formula  space group  system  method  result
Si3C2Ge  I-4m2  -4.5% biaxial strain in the (001) plane  vdW-DF-cx  calculated band gap 0.00 eV
rhombohedral lanthanum iron oxide  -  under 6 GPa  GGA-PBEsol  change in volume -3.131 %